Calculated properties

| formula | space group | system | functional | electron affinity (EA) [eV] |
|---|---|---|---|---|
| InGaO3 (indium gallium oxide) | R-3 | (0001) face, 4.7 Å thin film | PBE+D3 | 3.65 |